β-silicon nitride (P6₃/m), point defect La_Si, charge -1, La relaxed off the site, like an interstitial beside a vacancy, no free-carrier scattering, 1e20 defects/cm³ by HSE06 (partly with r²SCAN force constants) + T-matrix and Boltzmann transport (remark: the same calculation in r2SCAN missed its lab check on dopants that give free carriers; the defect's scattering is probably a little low; this method makes the pure crystal's conductivity far too high) → mean phonon-defect scattering rate from the force-constant change alone (2 THz) 2.3 ns⁻¹, mean phonon-defect scattering rate from the force-constant change alone (3 THz) 29 ns⁻¹, mean phonon-defect scattering rate from the force-constant change alone (4 THz) 65 ns⁻¹, mean phonon-defect scattering rate from the force-constant change alone (6 THz) 200 ns⁻¹, mean phonon-defect scattering rate from the force-constant change alone (8 THz) 220 ns⁻¹, mean phonon-defect scattering rate from the force-constant change alone (12 THz) 200 ns⁻¹
diamond (carbon), point defect In_C, charge -1, no free-carrier scattering, 1e20 defects/cm³ by HSE06 (partly with r²SCAN force constants) + T-matrix and Boltzmann transport (remark: the same calculation in r2SCAN missed its lab check on dopants that give free carriers; from a small supercell, whose images affect the defect strongly) → mean phonon-defect scattering rate from the force-constant change alone (4 THz) 0.24 ns⁻¹, mean phonon-defect scattering rate from the force-constant change alone (6 THz) 1.3 ns⁻¹, mean phonon-defect scattering rate from the force-constant change alone (8 THz) 4.6 ns⁻¹, mean phonon-defect scattering rate from the force-constant change alone (12 THz) 48 ns⁻¹, mean phonon-defect scattering rate from the force-constant change alone (16 THz) 200 ns⁻¹, mean phonon-defect scattering rate from the force-constant change alone (24 THz) 110 ns⁻¹
gallium arsenide, point defect P_Ga, neutral, 1e20 defects/cm³ by r²SCAN + T-matrix and Boltzmann transport (remark: this method missed its lab check) → mean phonon-defect scattering rate from the force-constant change alone (0.5 THz) 0.98 ns⁻¹, mean phonon-defect scattering rate from the force-constant change alone (1 THz) 39 ns⁻¹, mean phonon-defect scattering rate from the force-constant change alone (1.5 THz) 290 ns⁻¹, mean phonon-defect scattering rate from the force-constant change alone (2 THz) 100 ns⁻¹, mean phonon-defect scattering rate from the force-constant change alone (3 THz) 43 ns⁻¹, mean phonon-defect scattering rate from the force-constant change alone (4 THz) 31 ns⁻¹
3C-SiC (F-43m), interstitial B, charge +3, no free-carrier scattering, 1e20 defects/cm³ by r²SCAN + T-matrix and Boltzmann transport (remark: this method missed its lab check on dopants that give free carriers; the defect's scattering is probably a little low) → mean phonon-defect scattering rate from the force-constant change alone (2 THz) 0.018 ns⁻¹, mean phonon-defect scattering rate from the force-constant change alone (3 THz) 0.11 ns⁻¹, mean phonon-defect scattering rate from the force-constant change alone (4 THz) 0.49 ns⁻¹, mean phonon-defect scattering rate from the force-constant change alone (6 THz) 5.0 ns⁻¹, mean phonon-defect scattering rate from the force-constant change alone (8 THz) 43 ns⁻¹, mean phonon-defect scattering rate from the force-constant change alone (12 THz) 130 ns⁻¹